Simulation summary

formula; system; method; transition-state cell volume normalised by the number of cation sites [Å³]; calculated electronic band gap (at the transition state) [eV]
polar Pca2₁ phase of HfO2 with 6.25 cat.% La and compensating vacancies on 1.56% of O sites; (111) epitaxial film, biaxial strain of +1%, alloy modelled by one Hf30La2O63 SQS, spatially uniform switching by oxygen transit through the metal planes, via Pbcm; r2SCAN+rVV10; 33.62; 4.0